## GeSiO4 in Cmmm
PBE+D3(BJ) results
remark: without LO-TO splitting
highest zone-center phonon: 859 cm⁻¹

## rocksalt strontium sulphide, +3% strain applied along the [001] axis
PBEsol+D3(BJ) results
remark: without LO-TO splitting
highest zone-center phonon: 207 cm⁻¹
experimental value: unstrained SrS (Fm-3m): zone-centre TO phonon 185 cm⁻¹

## TaSbO5 in I4mm
optB88-vdW results
remark: without LO-TO splitting
highest zone-center phonon: 960 cm⁻¹

## disilicon dinitride oxide (Si2N2O) in Cmc21, under uniaxial strain of +2% in the [001] direction, other dimensions fixed
PBEsol results
remark: without LO-TO splitting
highest zone-center phonon: 1057 cm⁻¹

## TiTaC2 in R-3m
r²SCAN results
remark: without LO-TO splitting
highest zone-center phonon: 732 cm⁻¹

## Hf2SnSiO8 in I-4m2
PBE results
remark: without LO-TO splitting
highest zone-center phonon: 915 cm⁻¹

## Zn2SeTe in P3m1
LDA results
remark: without LO-TO splitting
highest zone-center phonon: 223 cm⁻¹

## Ga2Al4PAs5 in P3m1
MACE-MPA-0 (machine-learned potential) results
remark: without LO-TO splitting
highest zone-center phonon: 389 cm⁻¹